Calculated properties

compound  symmetry  system  theory  κl,avg (300 K, phonon BTE, r2SCAN) [W m⁻¹ K⁻¹]  lattice thermal conductivity along the least conductive direction at 300 K (r2SCAN) [W m⁻¹ K⁻¹]  ratio of largest to smallest principal lattice thermal conductivity at 300 K from the phonon Boltzmann equation at the r²SCAN level  r2SCAN BTE mode-averaged phonon linewidth normalized by frequency at 300 K [%]  relative coherence contribution to the lattice thermal conductivity at 300 K (BTE, r2SCAN) [%]
rhombohedral cadmium hafnate (CdHfO3)  R-3, no. 148  temperature: 300  Boltzmann equation in r2SCAN  6.98  5.81  1.30  2.31  3.95